r²SCAN run on La2Au2Al in P4/mbm, #127, neutral vacant Au site, 30 atoms/cell finished: density of electronic states g(E) within roughly 0.4 eV on either side of the Fermi level = 0.717 states/eV per atom
GGA-PBEsol run on Ti10Ga6C in P-31m, #162, Ta atom occupying a Ti lattice site (site 1 of 3), x_Ta = 3.33% finished: density of electronic states g(E) within roughly 0.4 eV on either side of the Fermi level = 0.898 states/eV per atom
HSE run on HfSnSSe3, neutral S on the Sn site in a sheet, 24 atoms/cell finished: calculated max. energy gap near EF = 1.346 eV, calculated E_LUMO − E_HOMO = 1.346 eV
HSE run on SrPdBi2O6 in R3, #146, Ag atom occupying a Pd lattice site, 1/4 substitution (remark: doubtful: a missing or small moment may come from starting with too little spin, or none) finished: calculated E_LUMO − E_HOMO = 0.000 eV